| crystal | method | remark | result |
|---|---|---|---|
| a-SiO₂-MgO (molar ratio 82:18) | r2SCAN with HSE06's shift | a learned potential made the glass | theoretical Tauc optical gap 6.74 eV; n (λ = 633 nm) 1.504 |
| a-Te₅₃Sb₁₇In₁₆Ge₁₄ | r2SCAN with HSE06's shift | a learned potential made the glass; this method failed a lab check: Tauc gap, between like materials | theoretical Tauc optical gap 0.557 eV |
| a-Si₀.₅₁Al₀.₃₁Zr₀.₁₈O₀.₉₆N₀.₅₉ | r2SCAN with HSE06's shift | a learned potential made the glass | theoretical Tauc optical gap 3.85 eV; n (λ = 633 nm) 1.889 |
| a-TiO₂-Ta₂O₅ (molar ratio 93.6:6.4) | r2SCAN with HSE06's shift | a learned potential made the glass | theoretical Tauc optical gap 4.11 eV; n (λ = 633 nm) 2.393 |
| a-Al₀.₃₉Si₀.₃₁Hf₀.₂₁Zr₀.₀₉O₀.₇₂N₀.₇₂ | r2SCAN with HSE06's shift | a learned potential made the glass | theoretical Tauc optical gap 3.91 eV; n (λ = 633 nm) 2.072 |
| a-Te₄₀Ge₃₄As₂₆ | r2SCAN with HSE06's shift | a learned potential made the glass; this method failed a lab check: Tauc gap, between like materials | theoretical Tauc optical gap 0.502 eV |
| a-HfO₂-La₂O₃-WO₃ (molar ratio 64.4:13:22.6) | r2SCAN with HSE06's shift | a learned potential made the glass | theoretical Tauc optical gap 4.24 eV; n (λ = 633 nm) 2.041 |
| a-Al₂O₃-SiO₂-Nb₂O₅ (molar ratio 46.8:38.7:14.5) | r2SCAN with HSE06's shift | a learned potential made the glass | theoretical Tauc optical gap 4.72 eV; n (λ = 633 nm) 1.738 |